Simulation summary

According to DFT-PBE, BAs [Fmm2] (remark: doubtful: the gap is so narrow that the bands may be crossed or inverted) has a calculated minimum direct band gap of 0.639 eV. Experiment gives BAs (F-43m) a smallest direct gap of 4.12 eV (298 K, ellipsometry).